Simulation summary

Crystal & Symmetry & Theory & Remark & Result \\
\hline
Ti2RuMoC4 & #10 & PET-MAD-S 1.6 (machine-learned potential) & - & volume 10 Å³/atom \\
Cs4Au2BiSb & #38 & PBEsol+D3(BJ) & - & hole mass (harmonic mean over directions) 0.968 m_e \\
GaB4P4Sb & #44 & DFT (PBEsol) & without LO-TO splitting & highest zone-center phonon 718 cm-1 \\
γ-Y2Si2O7 & - & DFT (PBEsol) & - & formation energy -3.3 eV/atom \\